First-principles data

## F_O defect in a-In-Zn-O (In/Zn = 2/1), O site, d(O–In) = 2.10, 2.18, 2.26, 2.26 Å in the pristine structure
DD-PBE0 results
remark: a learned potential made the glass; not checked against measurements; one site in one model
Fermi level, counted upwards from the conduction band minimum, at which the ion takes two electrons and parts into a neutral O vacancy and a distant ion (charge +1): 0.54 eV

## F_O in a-Ga2O3, at an O site with original Ga–O bond lengths of 1.85, 1.85 and 1.96 Å
HSE06 (relaxed in HSE06) results
remark: a learned potential made the glass; not checked against measurements; one site in one model
Fermi level, counted upwards from the conduction band minimum, at which the ion takes two electrons and parts into a neutral O vacancy and a distant ion (charge +1): -0.04 eV